{"formula": "orthorhombic SrB₂O₄", "sg": "Pbcn, No. 60", "xc": "r2SCAN", "hole self-trapping energy [eV]": 1.01, "depth of the self-trapped hole's level [eV]": 2.43}
{"formula": "trigonal lanthanum aluminum nitride LaAlN₂", "sg": "P3₁21, No. 152", "case": "(11-22) surface", "xc": "r2SCAN+rVV10", "surface energy [J/m²]": 2.01}
{"formula": "YAlGeO5", "sg": "Pbam", "xc": "HSE06", "calculated least direct gap [eV]": 5.95}
{"formula": "AuThN", "sg": "R-3m", "xc": "r2SCAN+D4", "density [g/cm³]": 11.90, "energy above competing phases [meV/atom]": 61}
{"formula": "tetragonal lanthanum osmium boride LaOs₄B₄", "sg": "P4₂/n, No. 86", "xc": "r2SCAN", "formation energy [eV per atom]": -0.44}
{"formula": "tetragonal nickel thorium nitride NiThN₂", "sg": "P-42₁m, No. 113", "xc": "r2SCAN", "volume [Å³ per atom]": 12.9}
{"formula": "1.7 µm of GaP, doped to 1e15 cm⁻³", "xc": "PBEsol", "energy above the binaries [meV per atom]": 0.0}
{"formula": "TlMgCl3", "sg": "Pnma", "xc": "r2SCAN", "electronic permittivity by r2SCAN": 3.56}